Compound & Space group & System & Method & Electron affinity (EA) [eV] \\
\hline
SrMg$_{2}$As$_{2}$ (10$\bar{1}$1) surface & P$\bar{3}$m1, No. 164 & t$_{film}$ = 6.8 Å & HSE06 & 2.1 \\